Calculated properties

Within rev-vdW-DF2, Ta(CO) adsorbed on the (110) facet of Al<sub>3</sub>Ta with Al as the terminating layer is found to have a d<sub>min</sub>(Ta–Al), adsorbate Ta to surface Al of 2.59 Å, a d<sub>min</sub>(Ta_ads-Ta_surf) of 2.64 Å, a d<sub>min</sub>(C–Al), adsorbate C to surface Al of 2.30 Å, a d<sub>min</sub>(O–Al), adsorbate O to surface Al of 1.89 Å, a Ta–C bond length in the adsorbate of 1.96 Å and a C–O bond length in the adsorbate of 1.28 Å.